Simulation summary

According to r²SCAN+D3(BJ), V2ReS6 (vanadium rhenium sulfide) (Cm, No. 8) has a shortest V nearest-neighbour distance of 2.333 Å and a longest center-to-vertex distance in the V coordination polyhedron of 2.336 Å. At the SCAN+rVV10 level, intermetallic Mn3NiAl4 (C2/m, No. 12) shows a DOS within ~0.4 eV of EF of 0.472 states/eV per atom, an electron spin polarization in an energy window around EF of -27.99 % and a largest atomic spin magnetic moment of 3.205 μB. According to r²SCAN+rVV10, alpha-germanium(II) sulfide ([100]–[010] shear strain: +5.4%) has a mean nearest-neighbour (NN) spacing of 2.422 Å, a shortest S nearest-neighbour distance of 2.422 Å and a longest center-to-vertex distance in the S coordination polyhedron of 2.433 Å. At the r2SCAN meta-GGA level, FePtF6 (iron platinum fluoride) (P-31c, No. 163) (moments aligned ferromagnetically) shows an enthalpy of formation of -1.9 eV/atom.